Simulation summary

According to r²SCAN+SOC, C11H16ClNO3 in P-1 has a spin-splitting energy ΔE (VB) of 0.00 meV, a VB spin-splitting coefficient α of 0.00 eV Å, a CB spin splitting of 0.00 meV and a conduction band spin splitting parameter αc of 0.00 eV Å. According to r²SCAN+SOC, cubic antiperovskite Ba3BiN has a spin-splitting energy ΔE (VB) of 0.00 meV, a VB spin-splitting coefficient α of 0.00 eV Å, a CB spin splitting of 0.00 meV and a conduction band spin splitting parameter αc of 0.00 eV Å. According to r²SCAN+SOC, HgC4N2H4Br2 in Imma has a spin-splitting energy ΔE (VB) of 0.00 meV, a VB spin-splitting coefficient α of 0.00 eV Å, a CB spin splitting of 0.00 meV and a conduction band spin splitting parameter αc of 0.00 eV Å. At the r²SCAN+SOC level, CsTlAg2Br6 in R3 shows a spin-splitting energy ΔE (VB) of 61 meV, a CB spin splitting of 0.00 meV and a conduction band spin splitting parameter αc of 0.12 eV Å. At the r²SCAN+SOC level, InSbO4 in P21/c shows a spin-splitting energy ΔE (VB) of 0.00 meV, a VB spin-splitting coefficient α of 0.00 eV Å, a CB spin splitting of 0.00 meV and a conduction band spin splitting parameter αc of 0.00 eV Å. At the r²SCAN+SOC level, SnTaF7 in P21/m shows a spin-splitting energy ΔE (VB) of 0.00 meV, a VB spin-splitting coefficient α of 0.00 eV Å, a CB spin splitting of 0.00 meV and a conduction band spin splitting parameter αc of 0.00 eV Å. At the r²SCAN+SOC level, HgTlAt in P4/nmm shows a spin-splitting energy ΔE (VB) of 0.00 meV, a VB spin-splitting coefficient α of 0.00 eV Å, a CB spin splitting of 0.00 meV and a conduction band spin splitting parameter αc of 0.00 eV Å. At the r²SCAN+SOC level, CaYCuS3 in P21/m shows a spin-splitting energy ΔE (VB) of 0.00 meV, a VB spin-splitting coefficient α of 0.00 eV Å, a CB spin splitting of 0.00 meV and a conduction band spin splitting parameter αc of 0.00 eV Å. According to r²SCAN+SOC, Na3GaS3 in P21/c has a spin-splitting energy ΔE (VB) of 0.00 meV, a VB spin-splitting coefficient α of 0.00 eV Å, a CB spin splitting of 0.00 meV and a conduction band spin splitting parameter αc of 0.00 eV Å. At the r²SCAN+SOC level, BaLaAgTe3 in P21/m shows a spin-splitting energy ΔE (VB) of 0.00 meV, a VB spin-splitting coefficient α of 0.00 eV Å, a CB spin splitting of 0.00 meV and a conduction band spin splitting parameter αc of 0.00 eV Å. According to r²SCAN+SOC, CsSrLaBr6 in P-31c has a spin-splitting energy ΔE (VB) of 0.00 meV, a VB spin-splitting coefficient α of 0.00 eV Å, a CB spin splitting of 0.00 meV and a conduction band spin splitting parameter αc of 0.00 eV Å. At the r²SCAN+SOC level, C14H12BF2NO2 in Cc shows a spin-splitting energy ΔE (VB) of 0.00 meV and a CB spin splitting of 0.00 meV.